{"compound": "4H-SiC", "space_group": "P63mc", "system": "Pt on Si's site, 4H polytype, hexagonal (h) Si site, charge +2", "method": "HSE06", "remark": "from a small supercell, whose images affect the defect strongly", "Pt self-force constant along the softest principal axis [eV/Å²]": 20.4, "on-site force constant of Pt along the intermediate principal axis [eV/Å²]": 20.5, "Pt self-force constant along the stiffest principal axis [eV/Å²]": 20.5}